When self-trapped holes (a peroxide at charge +2) in amorphous In-Ga-Zn oxide (In:Ga:Zn = 1:3:6) (on atoms within a few Å of an O site at the top of the valence band, originally bonded to Zn at 1.95 Å, Zn at 1.96 Å, Zn at 2.04 Å, Zn at 2.06 Å) is calculated with HISS (remark: a learned potential made the glass; not checked against measurements, and a related check on crystals missed; one site in one model), the transition level below conduction band (+2/0) is 2.66 eV and the transition level above valence band (+2/0) is 0.86 eV.
We ran r²SCAN on interstitial oxygen in amorphous gallium zinc oxide (Ga:Zn = 2:1) (at a site where it rests at charge 0 as a peroxide ion, with O bonded to Ga at 1.89 Å, Zn at 2.10 Å, and O bonded to Ga at 1.95 Å, Zn at 2.16 Å, Zn at 2.22 Å) (remark: a learned potential made the glass; not checked against measurements, and a related check on crystals missed; the RPA puts such levels lower in energy; one site in one model; includes a lasting rearrangement of the glass) and found that its transition level below conduction band (0/-2) is 1.48 eV.